First-principles data

compound  case  functional  remark  result
α-cristobalite SiO2(101) with 4.9 single silanols per nm²  reaction O-SiMe3* + InMe3 → O-InMe2* + SiMe4 (inhibitor's displacement; following O-H* + SiMe3(NMe2) → O-SiMe3* + HNMe2; the grafted Si is bonded to one O of the surface), 1.63 nm² cell  r2SCAN+rVV10  not checked against measurements  adsorption energy prior to reaction, negative for binding -0.95 eV; reaction energy with both reactants and products at infinite separation -0.30 eV; reaction energy excluding product desorption (separated reactants to adsorbed products) -0.79 eV; desorption energy of the gaseous product 0.48 eV
bare Si(100), with buckled dimers (p(2×2))  etch step PF3(g) → F (on 1 Si) + PF2 (on 1 Si) (PF3 breaking its P-F bond), 1.18 nm² cell  RPBE//r2SCAN+rVV10  not checked against measurements  pre-reaction adsorption energy (negative = favorable) -0.25 eV; reaction energy ΔE_r (product relative to isolated reactants) -1.27 eV; ΔE_r for the best of the sites examined (separated reactants to product) -1.22 eV
clean Si(001)-2×1 with a single Ge atom immediately beneath the site  reaction SiH2Cl2(g) → SiHCl2* + H* (dissociative adsorption) at the two atoms of one dimer (bare Si and bare Si), A = 2.36 nm² per surface cell  r2SCAN+rVV10  not checked against measurements  adsorption energy prior to reaction, negative for binding -0.46 eV; ΔE_rxn from the separated reactants to the product -2.40 eV